DFT results

| Compound | Case | Theory | Remark | Result |
|---|---|---|---|---|
| non-crystalline In–Ga–Zn oxide with [In]:[Ga]:[Zn] = 2:1:1 | In atom (bonded to 6 O; 3.14 Å from the defect) at interstitial H (charge -1; as a hydroxyl; nearest metals Ga at 2.4 Å, In at 2.7 Å, In at 2.9 Å, Zn at 2.9 Å and In at 3.1 Å) | r2SCAN meta-GGA | such values missed their lab check, which had only other elements; a learned potential made the glass; the structure isn't a minimum in HSE06; it may ionize in a larger cell; metals trap two of the electrons, and in HSE06 such forms are almost never as stable as charge +1; includes a lasting rearrangement of the glass | ¹¹⁵In nuclear quadrupole coupling constant (C_Q) 227 MHz; asymmetry parameter of the nuclear quadrupole interaction 0.73 |
| non-crystalline In–Ga–Zn oxide with [In]:[Ga]:[Zn] = 4:1:1 | In atom (bonded to 4 O; 3.55 Å from the defect) at interstitial H (charge -1; as H on metal; nearest metals In at 1.8 Å, In at 2.0 Å, In at 2.4 Å, In at 3.2 Å and In at 3.6 Å) | HSE06 on r²SCAN geometries | such values missed their lab check, which had only other elements; a learned potential made the glass; the structure isn't a minimum in HSE06; usually not the lowest form at this charge; includes a lasting rearrangement of the glass | ¹¹⁵In nuclear quadrupole coupling constant (C_Q) -280 MHz |
| non-crystalline In–Ga–Zn oxide with [In]:[Ga]:[Zn] = 2:1:2 | In atom (bonded to 6 O at 2.13 to 2.26 Å), quenched sample no. 3, free of defects | LAK on r²SCAN geometries | such values missed their lab check, which had only other elements; a learned potential made the glass | ¹¹⁵In nuclear quadrupole coupling constant (C_Q) -186 MHz |
| a-InGaZnO$_4$ | In atom (bonded to 6 O at 2.09 to 2.51 Å), quenched sample no. 8, free of defects | r2SCAN meta-GGA | such values missed their lab check, which had only other elements; a learned potential made the glass | ¹¹⁵In nuclear quadrupole coupling constant (C_Q) -269 MHz; asymmetry parameter of the nuclear quadrupole interaction 0.78 |
| amorphous In-Ga-Zn oxide (In:Ga:Zn = 4:2:3) | In atom (bonded to 6 O at 2.12 to 2.23 Å), defect-free, quenched sample 5 | r2SCAN meta-GGA | such values missed their lab check, which had only other elements; a learned potential made the glass | ¹¹⁵In nuclear quadrupole coupling constant (C_Q) -114 MHz; asymmetry parameter of the nuclear quadrupole interaction 0.20 |
| non-crystalline In–Ga–Zn oxide with [In]:[Ga]:[Zn] = 10:1:1 | In atom (bonded to 5 O; 3.38 Å from the defect) at interstitial H (charge -1; as H on metal; nearest metals In at 1.8 Å, In at 2.7 Å, In at 2.7 Å, In at 3.1 Å and In at 3.1 Å) | r2SCAN meta-GGA | such values missed their lab check, which had only other elements; a learned potential made the glass; usually not the lowest form at this charge | ¹¹⁵In nuclear quadrupole coupling constant (C_Q) 117 MHz; asymmetry parameter of the nuclear quadrupole interaction 0.41 |
| amorphous In-Ga-Zn oxide (In:Ga:Zn = 5:1:6) | In atom (bonded to 6 O at 2.10 to 2.35 Å) (the higher in coupling of 2 such), defect-free, quenched sample 2 | HSE06 on r²SCAN geometries | such values missed their lab check, which had only other elements; a learned potential made the glass | ¹¹⁵In nuclear quadrupole coupling constant (C_Q) 274 MHz |
| amorphous ternary oxide containing indium and gallium in a mole ratio of 3 to 1 | In atom (bonded to 5 O; to 6 O without the defect; 2.53 Å from the defect) at an O vacancy (charge 0; the missing O was bonded to 3 In and 1 Ga; nearest metals In at 1.9 Å, In at 2.2 Å, In at 2.5 Å, Ga at 3.1 Å and Ga at 3.5 Å) | HSE06 on r²SCAN geometries | such values missed their lab check, which had only other elements; a learned potential made the glass; it may ionize in a larger cell; includes a lasting rearrangement of the glass; the sign means little, as η is near 1 | ¹¹⁵In nuclear quadrupole coupling constant (C_Q) 302 MHz |
| amorphous ternary oxide containing indium and zinc in a mole ratio of 2 to 1 | In atom (bonded to 6 O at 2.07 to 2.52 Å), quenched sample no. 2, free of defects | r2SCAN meta-GGA | such values missed their lab check, which had only other elements; a learned potential made the glass | ¹¹⁵In nuclear quadrupole coupling constant (C_Q) -277 MHz; asymmetry parameter of the nuclear quadrupole interaction 0.79 |
| non-crystalline In–Ga–Zn oxide with [In]:[Ga]:[Zn] = 3:1:2 | In atom (bonded to 6 O; 3.73 Å from the defect) at interstitial H (charge -1; as H on metal; nearest metals Zn at 1.6 Å, Zn at 1.7 Å, Ga at 3.1 Å, In at 3.3 Å and In at 3.3 Å) | LAK on r²SCAN geometries | such values missed their lab check, which had only other elements; a learned potential made the glass; usually not the lowest form at this charge; the sign means little, as η is near 1 | ¹¹⁵In nuclear quadrupole coupling constant (C_Q) -153 MHz |
| non-crystalline In–Ga–Zn oxide with [In]:[Ga]:[Zn] = 1:3:2 | In atom (bonded to 5 O; to 4 O without the defect; 2.66 Å from the defect) at interstitial H (charge -1; as a hydroxyl; nearest metals Zn at 2.6 Å, In at 2.6 Å, In at 2.7 Å, Ga at 3.0 Å and Ga at 3.1 Å) | LAK on r²SCAN geometries | such values missed their lab check, which had only other elements; a learned potential made the glass; metals trap two of the electrons, and in HSE06 such forms are almost never as stable as charge +1 | ¹¹⁵In nuclear quadrupole coupling constant (C_Q) -291 MHz |
| amorphous ternary oxide containing indium and gallium in a mole ratio of 1 to 5 | In atom (bonded to 6 O at 2.09 to 2.39 Å), quenched sample no. 2, free of defects | r2SCAN meta-GGA | such values missed their lab check, which had only other elements; a learned potential made the glass | ¹¹⁵In nuclear quadrupole coupling constant (C_Q) 242 MHz; asymmetry parameter of the nuclear quadrupole interaction 0.52 |
| amorphous ternary oxide containing indium and gallium in a mole ratio of 1 to 1 | In atom (with a share of the trapped electrons; neighbours O at 2.09, 2.19, 2.29 and 2.38 Å; nearest metal In at 2.87 Å; 1.55 Å from the defect) at an O vacancy (charge 0; the missing O was bonded to 2 In and 1 Ga; nearest metals In at 1.6 Å, In at 1.8 Å, Ga at 2.2 Å, Ga at 3.6 Å and Ga at 3.7 Å) | LAK on r²SCAN geometries | such values missed their lab check, which had only other elements; a learned potential made the glass | ¹¹⁵In nuclear quadrupole coupling constant (C_Q) -279 MHz; asymmetry parameter of the nuclear quadrupole interaction 0.42 |
| non-crystalline In–Ga–Zn oxide with [In]:[Ga]:[Zn] = 5:1:3 | In atom (bonded to 6 O at 2.14 to 2.27 Å), quenched sample no. 4, free of defects | r2SCAN meta-GGA | such values missed their lab check, which had only other elements; a learned potential made the glass | ¹¹⁵In nuclear quadrupole coupling constant (C_Q) 65 MHz; asymmetry parameter of the nuclear quadrupole interaction 0.51 |
| non-crystalline In–Ga–Zn oxide with [In]:[Ga]:[Zn] = 1:1:2 | In atom (bonded to 4 O at 2.03 to 2.15 Å), quenched sample no. 4, free of defects | r²SCAN with semicore states | such values missed their lab check, which had only other elements; a learned potential made the glass | ¹¹⁵In nuclear quadrupole coupling constant (C_Q) -266 MHz |
| amorphous In2O3 | In atom (bonded to 6 O; to 5 O without the defect; 3.83 Å from the defect) at an O vacancy (charge 0; the missing O was bonded to 3 In; nearest metals In at 1.5 Å, In at 2.0 Å, In at 2.3 Å, In at 3.4 Å and In at 3.6 Å) | HSE06 on r²SCAN geometries | such values missed their lab check, which had only other elements; a learned potential made the glass; it may ionize in a larger cell | ¹¹⁵In nuclear quadrupole coupling constant (C_Q) -201 MHz |
| amorphous In-Ga-Zn oxide (In:Ga:Zn = 2:2:1) | In atom (bonded to 6 O; 2.67 Å from the defect) at interstitial H (charge -1; as a hydroxyl; nearest metals In at 2.5 Å, In at 2.7 Å, Ga at 2.8 Å, In at 2.8 Å and In at 2.9 Å) | r2SCAN meta-GGA | such values missed their lab check, which had only other elements; a learned potential made the glass; metals trap two of the electrons, and in HSE06 such forms are almost never as stable as charge +1 | ¹¹⁵In nuclear quadrupole coupling constant (C_Q) 97 MHz; asymmetry parameter of the nuclear quadrupole interaction 0.31 |
| amorphous ternary oxide containing indium and zinc in a mole ratio of 5 to 1 | In atom (bonded to 6 O at 2.07 to 2.33 Å), quenched sample no. 2, free of defects | r2SCAN meta-GGA | such values missed their lab check, which had only other elements; a learned potential made the glass | ¹¹⁵In nuclear quadrupole coupling constant (C_Q) -185 MHz; asymmetry parameter of the nuclear quadrupole interaction 0.61 |
| amorphous In-Ga-Zn oxide (In:Ga:Zn = 3:1:1) | In atom (bonded to 6 O at 2.17 to 2.30 Å), defect-free, quenched sample 2 | HSE06 on r²SCAN geometries | such values missed their lab check, which had only other elements; a learned potential made the glass; the sign means little, as η is near 1 | ¹¹⁵In nuclear quadrupole coupling constant (C_Q) 111 MHz |
| amorphous ternary oxide containing indium and zinc in a mole ratio of 1 to 5 | In atom (bonded to 6 O; 3.80 Å from the defect) at an O vacancy (charge 0; the missing O was bonded to 4 Zn; nearest metals Zn at 1.5 Å, Zn at 1.8 Å, Zn at 2.0 Å, Zn at 2.4 Å and Zn at 3.2 Å) | r2SCAN meta-GGA | such values missed their lab check, which had only other elements; a learned potential made the glass | ¹¹⁵In nuclear quadrupole coupling constant (C_Q) -182 MHz; asymmetry parameter of the nuclear quadrupole interaction 0.82 |
| non-crystalline In–Ga–Zn oxide with [In]:[Ga]:[Zn] = 1:2:1 | In atom (bonded to 5 O and 1 H; to 6 O without the defect; 2.08 Å from the defect) at an O vacancy holding one H (charge +1; as H on metal; the missing O was bonded to 2 In and 1 Ga; nearest metals In at 2.0 Å, In at 2.1 Å, Ga at 3.0 Å, In at 3.3 Å and Zn at 3.3 Å) | LAK on r²SCAN geometries | such values missed their lab check, which had only other elements; a learned potential made the glass | ¹¹⁵In nuclear quadrupole coupling constant (C_Q) 103 MHz |